First-principles data

Task: estimate the r2SCAN+rVV10 result for the ordered In₀.₈₇₅Al₀.₁₂₅Sb(110) surface [No. 216] (terminated by In₃AlSb₄ over In₄Sb₄, from the bulk band edges).
Answer: ionization potential (IP) 4.77 eV

Task: estimate the DFT (r2SCAN) result for the (010) surface of CdBeS2 [Pmc21] (ending in Cd over S, from the bulk band edges).
Answer: ionization potential (IP) 5.95 eV

Task: estimate the hybrid DFT (HSE06) result for the (011) surface of CuP10 [P-1] (ending in P over 3 P, from the bulk band edges).
Answer: ionization potential (IP) 5.49 eV

Q: What does r2SCAN+U give for the VMg₃O₄(010) surface [No. 65] (terminated by MgVO₂ over Mg₂O₂, from the bulk band edges)?
A: The ionization potential (IP) is 2.29 eV.

Q: What does hybrid DFT (HSE06) give for the (110) surface of ZnPdPt2O6 [Cmmm] (ending in half a plane of ZnPt over 2 O, from the bulk band edges)?
A: The ionization potential (IP) is 5.70 eV.

Task: estimate the hybrid DFT (HSE06) result for the (10-1) surface of Ca3IrO6 [P21/c] (ending in O over O, from the bulk band edges).
Answer: ionization potential (IP) 6.77 eV

Q: What does hybrid DFT (HSE06) give for the Zn₂CsHP₂O₈(111) surface [No. 64] (terminated by half a plane of Cs over 2 O, from the bulk band edges)?
A: The ionization potential (IP) is 7.42 eV.

Q: What does hybrid DFT (HSE06) give for the Ba₃BO₃P(11-24) surface [No. 194] (terminated by O over Ba, from the bulk band edges) (remark: The ionisation energy lies outside the usual range, so it may be wrong)?
A: The ionization potential (IP) is 1.94 eV.

Q: What does DFT (r2SCAN) give for the Ti₈SrBa₇O₂₄(110) surface [No. 107] (terminated by half a plane of O over Ba₄Ti₄O₄, from the bulk band edges)?
A: The ionization potential (IP) is 6.36 eV.

Task: estimate the DFT (r2SCAN) result for the (105) surface of Ba2Ag2CoO2Se2 [I4/mmm] (ending in half a plane of O over Ag, from the bulk band edges).
Answer: ionization potential (IP) 4.36 eV

Task: estimate the hybrid DFT (HSE06) result for the RhAuS₂(01-12) surface [No. 166] (terminated by S over AuRh, from the bulk band edges).
Answer: ionization potential (IP) 6.23 eV

Q: What does hybrid DFT (HSE06) give for the (31-2) surface of SrCa4O5 [C2/m] (ending in SrCa4O5 over SrCa4O5, from the bulk band edges)?
A: The ionization potential (IP) is 4.84 eV.